Computed values

crystal & symmetry & case & method & calculated band-gap energy [eV] \\
\hline
Zn₂Ni₃Si & #166 & - & HSE06 & 0.00 \\
LiTaO2 & P63/mmc & - & sX-LDA & 2.34 \\
ordered Mg₀.₅Hg₀.₅O & #166 & +2% uniaxial deformation along [11̄00] & PBEsol & 1.81 \\
MgSeO₄ & #82 & - & PBE0+SOC & 7.06 \\
NaCuC₂ & #123 & - & evGW0@r2SCAN & 2.23 \\
InSb₃SSe₅ & #8 & - & r2SCAN-L & 0.64 \\
ordered CdSnS₀.₅Se₁.₅ & #25 & - & r2SCAN & 0.00 \\
PdSbAs & Pmn21 & +1.6% biaxial strain in the (001) plane, other dimensions held & r2SCAN+SOC & 0.00 \\